Relaxed structures from a DFT study of N on O's site near the interface of amorphous HfO2 on amorphous InGaZn4O7

They can include metastable forms and reference structures, such as a clean host or a free molecule. Learned potentials proposed many of the starting structures, and made any amorphous part.

A periodic cell (Ga22Hf80In22NO313Zn88, charge +4, net moment 1 μB), relaxed in HSE06:
526
Lattice="11 11 0 -11 11 0 0 0 26.5684" pbc="T T T"
O -6.731 8.536 0.136
O 4.451 8.554 0.158
O -0.02 7.084 0.52
In 2.191 13.596 0.492
O 2.995 6.448 0.645
O 2.799 17.295 0.579
O 0.016 18.111 0.569
O -1.293 9.473 0.825
In 1.531 2.467 0.851
O -4.328 8.911 0.918
O 6.841 8.899 0.899
O -1.266 20.456 0.889
Zn 0.205 10.654 1.038
Zn -3.725 7.041 1.064
Zn -3.596 17.993 1.138
Zn 0.141 21.784 1.054
O 1.974 9.965 1.222
Zn -5.404 12.673 1.225
O -4.896 5.476 1.277
O 1.343 4.436 1.42
Zn 2.892 8.311 1.422
Ga -0.89 14.807 1.425
O -4.818 16.454 1.365
Zn 2.706 19.265 1.373
In -3.038 10.406 1.513
O -5.993 10.866 1.507
Zn 6.197 12.541 1.48
O 0.983 15.17 1.474
O -9.231 9.886 1.58
O 5.201 10.859 1.57
In 8.044 10.371 1.669
Zn 4.39 17.067 1.892
O -0.048 1.564 2.046
Zn 4.459 6.036 1.974
Zn -0.842 7.778 2.131
Zn 3.376 11.002 2.124
N -1.185 12.815 2.072
Zn -0.779 18.909 2.204
Zn -7.787 10.955 2.25
O -2.37 12.41 2.264
O 5.485 14.079 2.295
O 7.974 12.26 2.444
O 2.725 12.865 2.351
Zn 5.589 9.019 2.498
Zn -5.571 9.133 2.519
O -8.284 12.841 2.458
Zn -4.07 4.305 2.63
O -5.365 13.916 2.646
O -2.096 4.043 2.672
O -2.602 7.146 2.725
O -0.26 11.957 2.686
Zn -4.022 15.252 2.719
O -2.05 15.337 2.653
Ga -1.602 2.313 2.818
O -6.871 7.757 2.842
O -2.541 18.295 2.787
O 4.203 7.789 2.894
Zn 1.519 16.105 3.144
Zn 1.547 5.086 3.177
O -3.913 10.011 3.477
O 3.488 16.314 3.499
O 3.552 5.341 3.587
O 0.143 6.373 3.647
O 7.004 9.873 3.605
In 3.907 14.192 3.632
Zn 1.076 1.824 3.736
Zn 1.3 12.772 3.657
In -7.143 14.165 3.702
O 0.184 17.457 3.654
O -0.741 8.98 3.816
O -6.972 10.52 4.046
O 3.854 10.712 4.042
O -0.709 20.146 3.956
In -1.957 5.62 4.112
Zn -2.838 8.55 4.248
In -1.984 16.803 4.176
O 1.824 3.493 4.425
Zn -0.76 10.785 4.448
Zn 5.731 11.14 4.397
Zn -5.206 11.226 4.419
O 1.785 14.465 4.383
O -0.934 1.866 4.547
O -3.945 4.845 4.543
O 2.17 8.343 4.527
Ga 3.598 6.981 4.641
Zn 8.257 8.789 4.602
O -3.88 15.86 4.62
Ga 3.593 17.972 4.609
O 2.214 19.338 4.615
Ga 0.416 7.826 4.749
Zn 10.222 10.928 4.767
Ga 0.444 18.917 4.779
O 1.166 11.315 5.047
O 5.104 13.095 4.961
O -9.666 11.285 5.113
O -5.949 13.07 5.089
Ga -8.229 9.997 5.215
Ga 2.688 9.999 5.186
Zn 6.472 14.34 5.537
Zn -4.621 14.385 5.545
O -2.72 7.173 5.604
O -5.926 7.381 5.629
O 5.05 7.387 5.695
O -2.73 18.213 5.714
Zn 1.069 15.668 5.839
Zn 1.071 4.668 5.857
O -0.953 4.94 5.861
O -1.934 10.702 5.949
O -0.924 16.044 5.885
Zn -4.475 6.126 6.043
Zn -1.378 3.029 6.149
O 8.891 10.357 6.084
O 2.448 17.043 6.117
Zn -4.482 17.151 6.099
O 2.405 6.104 6.156
O -4.911 10.84 6.371
O 5.982 10.84 6.377
O 0.088 7.945 6.544
Ga 1.23 1.363 6.65
Ga 1.145 12.343 6.643
Zn -1.534 14.393 6.614
O 0.133 18.929 6.59
Zn 4.675 12.354 6.717
O 7.815 13.384 6.726
Zn -5.659 8.931 6.799
Zn 5.31 8.946 6.835
Zn -6.286 12.275 6.804
O -3.191 13.483 6.777
O 0.536 3.022 6.92
O -7.673 9.479 6.924
O 3.251 9.468 6.877
Ga 7.678 11.472 6.926
Ga -3.25 11.553 6.913
O 0.409 14.002 6.877
O -5.639 15.534 6.9
O 5.388 15.498 6.87
Zn -0.828 9.622 7.248
In -1.541 6.577 7.296
O 2.845 12.103 7.287
O -8.116 12.101 7.404
Zn 3.739 16.327 7.441
In -1.532 17.654 7.373
Zn -0.745 20.593 7.392
Zn 3.703 5.342 7.464
Zn 2.014 7.701 7.549
Zn 2.02 18.71 7.549
O 0.052 0.383 7.674
O 0.143 11.284 7.733
O -3.367 5.55 7.966
O -3.348 16.526 7.993
O -4.729 8.336 8.401
O 6.287 8.334 8.417
Ga -8.312 10.476 8.505
Ga 2.682 10.478 8.469
O -5.759 13.039 8.52
O 5.234 13.042 8.472
In -4.495 14.728 8.502
In 6.567 14.699 8.46
O -1.657 8.46 8.625
Zn 0.658 3.933 8.71
O -0.308 5.617 8.715
O -3.259 11.276 8.71
O 7.677 11.251 8.733
Zn 0.694 14.91 8.739
O -0.344 16.547 8.715
O 3.465 17.897 8.732
O -1.614 19.428 8.744
O 3.489 6.898 8.755
O 1.4 20.176 8.806
O 2.622 4.183 8.902
O 1.483 9.111 8.862
O 2.629 15.17 8.877
Zn -7.689 13.385 9.222
Zn 3.361 13.39 9.213
Ga 0.242 0.97 9.423
Ga 0.298 11.935 9.457
In -4.229 6.506 9.603
O -6.812 10.256 9.647
O 4.209 10.263 9.602
Zn 5.765 11.534 9.572
Zn -5.264 11.555 9.628
In -4.237 17.521 9.607
Zn -6.428 8.314 9.658
Zn 4.567 8.322 9.68
O -0.299 2.644 9.805
In -3.326 9.375 9.783
In 7.696 9.376 9.842
O -8.958 11.821 9.818
O 2.108 11.842 9.774
O -0.294 13.608 9.779
O 5.369 15.952 10.032
O -5.631 15.961 10.061
In -0.148 8.935 10.164
In -0.086 20.004 10.304
In 3.303 5.579 10.423
O -0.85 10.902 10.373
O 10.094 10.949 10.375
Zn -2.721 12.38 10.407
Zn 8.276 12.374 10.442
O -3.639 14.148 10.419
O 7.375 14.15 10.413
In 3.313 16.57 10.408
Ga -0.694 5.934 10.46
Ga -0.702 16.955 10.45
O -2.539 6.117 10.86
O -4.773 8.055 10.902
O 6.236 8.062 10.927
O -2.54 17.143 10.861
O 0.506 7.191 11.03
O 0.544 18.17 10.995
O -4.075 11.027 11.064
O 6.921 11.043 11.097
O -6.938 13.141 11.052
O 4.087 13.161 11.053
O -2.031 8.886 11.426
Zn -5.432 14.38 11.394
Zn 5.585 14.401 11.391
In 3.391 11.053 11.541
O -2.004 19.915 11.5
Zn -2.537 4.287 11.644
O -7.249 7.34 11.55
O 3.736 7.352 11.572
In -7.676 11.034 11.551
Zn -2.545 15.303 11.615
O -0.516 4.592 11.724
O -0.52 15.586 11.688
Zn -0.228 2.651 11.761
Zn -0.237 13.648 11.754
O -9.44 9.902 11.94
O 1.643 9.969 11.971
O 2.426 4.731 12.142
Zn 2.01 8.09 12.086
O 2.451 15.745 12.143
Zn 2.036 19.036 12.092
Zn -1.516 10.63 12.21
Zn 9.462 10.664 12.277
O -1.905 12.617 12.272
O 9.101 12.635 12.32
Zn -8.25 13.73 12.418
Zn 2.771 13.738 12.41
Zn -2.692 7.418 12.501
Zn -2.72 18.428 12.515
Ga -5.811 8.022 12.559
Ga 5.172 8.031 12.583
O -6.255 9.82 12.608
O 4.78 9.834 12.621
Zn -4.584 10.819 12.921
O 1.029 1.893 12.977
Zn 6.446 10.835 12.968
O 1.046 12.922 12.958
Zn 0.592 5.493 13.092
Zn 0.611 16.465 13.053
O -5.849 15.008 13.209
O 5.176 15.031 13.221
O -4.451 7.04 13.388
O 6.526 7.042 13.409
O -7.29 11.988 13.459
O 3.756 12.008 13.468
O -2.81 15.115 13.531
O -2.778 4.131 13.573
O 1.448 7.181 13.705
Zn -9.943 10.884 13.716
Zn 1.069 10.907 13.682
O 1.45 18.148 13.696
Zn 3.493 4.996 13.786
O -4.45 12.624 13.788
O 6.581 12.646 13.844
Ga -2.725 13.287 13.837
Zn 3.51 16.011 13.818
O -1.457 6.699 13.886
O -0.793 9.993 13.862
Ga 8.304 13.302 13.893
O -1.459 17.685 13.85
O -0.788 20.994 13.928
Zn -4.462 5.124 13.958
Zn -4.497 16.112 13.951
Zn -0.237 8.147 14.298
O -3.825 9.594 14.271
O 7.208 9.606 14.313
Zn -0.249 19.118 14.294
O 2.959 14.199 14.437
O 2.93 3.181 14.464
O -6.486 8.134 14.61
O 4.503 8.166 14.638
Zn -6.916 10.282 14.58
Zn 4.079 10.291 14.576
O -0.056 15.297 14.605
O -0.058 4.318 14.658
Hf -6.186 13.222 14.692
Hf 4.83 13.247 14.713
O -8.782 9.743 14.891
O 2.207 9.75 14.907
Hf 1.08 2.677 14.994
Hf 1.124 13.713 14.987
O -1.713 12.537 15.172
O 9.343 12.587 15.231
Hf -1.732 16.262 15.296
Hf -1.717 5.297 15.358
Hf 2.571 7.726 15.396
Hf -2.255 10.359 15.355
Hf 2.581 18.717 15.369
O 3.072 5.763 15.492
Hf -4.482 7.865 15.49
Hf 6.527 7.859 15.516
Hf 8.777 10.301 15.45
O 3.053 16.759 15.547
O -3.739 5.927 15.618
O -10.033 11.838 15.609
O 0.958 11.869 15.571
O -3.739 16.904 15.593
O -6.225 11.676 16.021
O 4.773 11.695 16.024
O 0.626 7.928 16.126
O -2.553 8.376 16.129
O -5.918 14.766 16.055
O 5.062 14.785 16.115
O 0.64 18.931 16.094
O -2.829 14.769 16.219
O -2.522 19.346 16.153
O -2.824 3.814 16.267
O -0.746 9.997 16.575
O -3.464 11.461 16.57
O 7.566 11.46 16.603
O -0.725 20.977 16.733
O 1.777 3.284 16.822
Hf 1.308 10.274 16.827
O 1.802 14.311 16.817
Hf -9.668 10.234 16.866
O -5.623 6.55 17.034
O 5.415 6.588 17.015
O -5.152 9.098 16.978
O 5.837 9.116 16.977
Hf 3.362 4.571 17.125
O -8.06 8.719 17.136
O -1.206 16.989 17.075
O -1.201 6.05 17.17
O 2.884 8.74 17.182
Hf -2.287 13.089 17.219
Hf 8.728 13.109 17.228
Hf 3.344 15.628 17.234
Hf -4.443 4.73 17.389
Hf -0.936 8.072 17.438
Hf -4.405 15.741 17.362
Hf -0.842 18.957 17.493
Hf -5.151 11.056 17.67
Hf 5.823 11.062 17.662
O 1.955 11.673 18.047
O -0.774 3.519 18.076
O -9.11 11.664 18.115
O -0.779 14.476 18.083
Hf -6.512 7.922 18.17
Hf 4.463 7.923 18.177
O 2.98 6.196 18.29
O -0.876 11.998 18.263
O 7.205 13.845 18.332
O -0.907 1.038 18.357
O -3.731 13.886 18.368
Hf 0.881 2.288 18.516
Hf 0.885 13.246 18.49
O -6.111 15.266 18.495
O 2.97 17.234 18.465
O 0.306 9.413 18.612
O 4.865 15.271 18.586
O 0.557 20.166 18.61
O -3.335 5.847 18.816
O -3.302 16.839 18.754
O -2.235 8.639 18.981
O -6.288 9.874 18.97
O 4.707 9.869 18.957
O -3.511 11.272 19.046
O -2.163 19.651 18.965
O 7.405 11.251 19.072
O 2.336 3.772 19.183
Hf -1.458 5.097 19.202
O -5.912 12.472 19.209
O 5.042 12.48 19.249
O 2.283 14.767 19.197
Hf -1.44 16.069 19.19
O 0.151 17.618 19.25
O 0.334 6.891 19.403
Hf -1.631 10.612 19.58
Hf 9.248 10.634 19.609
O 5.641 7.399 19.811
O -5.412 7.422 19.869
Hf 1.911 5.691 20.014
Hf -6.806 14.207 20.061
Hf 4.123 14.198 20.146
Hf 1.763 16.616 20.121
Hf -3.341 18.621 20.242
Hf -3.359 7.612 20.3
Hf 1.086 8.77 20.308
Hf -3.768 12.963 20.336
Hf 7.139 12.998 20.304
O -2.382 3.633 20.375
Hf 1.079 19.814 20.441
O 0.579 2.026 20.531
O 2.818 7.585 20.534
O 0.596 12.843 20.461
O -2.352 14.598 20.489
O -8.607 10.3 20.648
O 2.38 10.317 20.626
Hf 4.343 10.933 20.568
Hf -6.641 10.973 20.566
O -0.017 4.687 20.703
O -0.106 15.58 20.792
O -1.991 12.116 20.886
O 8.898 12.149 20.9
O 2.605 18.476 20.862
O -2.014 6.377 21.035
O -2.059 17.346 20.961
O -0.184 21.334 21.037
O -0.137 10.282 21.062
O -5.102 14.38 21.103
O 3.582 4.983 21.159
O -7.707 12.663 21.165
O 5.844 14.39 21.151
O -2.698 9.508 21.349
O 8.309 9.489 21.311
O 3.348 12.615 21.296
O 3.331 15.785 21.334
O -4.853 11.502 21.467
O 6.14 11.502 21.464
Hf -1.034 2.768 21.581
Hf 4.691 7.325 21.637
Hf -0.9 13.726 21.579
Hf -6.333 7.346 21.714
Hf -9.479 11.753 21.824
O -6.264 9.421 21.859
O 4.754 9.384 21.855
Hf 1.584 11.723 21.931
O 6.718 7.87 22.139
O 0.076 8.073 22.098
O -0.071 18.882 22.052
O -4.301 7.912 22.194
O 1.495 6.019 22.271
Hf -0.552 5.949 22.37
O 1.247 16.794 22.371
Hf -0.906 16.883 22.524
O -5.335 5.841 22.662
O 5.63 5.813 22.703
Hf -4.424 9.968 22.704
Hf 6.619 9.955 22.653
O 1.275 13.871 22.663
Hf -1.169 9.824 22.828
O -3.242 13.415 22.786
O 7.773 13.552 22.799
Hf -1.101 20.715 22.856
O -0.212 1.241 22.959
O 1.673 3.297 22.995
O -9.603 9.684 23
O -0.266 11.912 23.021
Hf -4.536 14.992 22.968
O -0.792 4.089 23.139
Hf 2.972 4.669 23.111
Hf 6.302 14.975 23.078
O 1.862 9.866 23.175
Hf 2.487 15.322 23.17
O 3.594 7.346 23.37
O -7.387 7.562 23.417
O -0.807 14.866 23.404
O -2.84 16.383 23.416
Hf 1.577 18.604 23.407
Hf 1.616 7.833 23.49
O 4.26 14.389 23.477
O 8.299 10.746 23.636
O -6.449 14.383 23.578
O -2.104 8.066 23.718
O -2.776 10.747 23.721
O -8.696 11.943 23.744
O -2.087 19.053 23.717
O -3.151 5.139 23.932
O 2.376 12.176 24.046
Hf -3.936 6.999 24.127
Hf -3.919 18.015 24.086
O 5.799 11.4 24.183
O -5.311 11.553 24.319
Hf 0.502 2.482 24.509
O 0.074 6.708 24.456
O -4.961 8.832 24.546
O 6.083 8.804 24.497
Hf 0.225 13.253 24.491
O -0.053 17.604 24.54
Hf 7.761 12.448 24.581
O -0.163 9.623 24.727
Hf -3.361 12.447 24.66
Hf 4.335 12.724 24.663
O 2.39 16.812 24.652
Hf -7.038 12.811 24.8
O -0.354 20.669 24.802
Zn -1.792 4.232 24.904
O 2.56 5.631 24.856
Zn -2.129 15.193 24.941
Hf -9.287 10.377 24.961
O 6.296 13.952 24.977
O -3.978 14.473 25.006
O -1.586 2.282 25.168
Hf 1.947 10.442 25.172
O -5.508 6.027 25.287
O 5.621 6.069 25.292
O 2.194 8.403 25.344
O -1.571 13.034 25.321
O 1.493 14.642 25.327
O 2.002 19.377 25.272
Hf 3.85 18.12 25.416
Hf 3.955 7.131 25.452
O 2.321 2.844 25.557
Hf -1.111 8.033 25.583
O 0.021 4.146 25.692
O -7.434 10.947 25.715
Hf -1.147 19.035 25.687
O 3.809 10.999 25.767
O -2.822 7.048 25.926
O -2.833 17.995 25.905
O 0.74 0.864 26.024
Hf -5.557 10.099 26.079
Hf 5.647 10.056 26.092
O 0.917 12.01 26.238
Hf 0.972 16.594 26.184
O 4.093 13.822 26.329
Zn 5.547 15.294 26.318
Zn -5.198 15.364 26.296
Hf 1.16 5.631 26.372
O -6.164 13.672 26.368
O -0.905 15.556 26.353
O -3.928 11.518 26.528
O 7.159 11.521 26.454
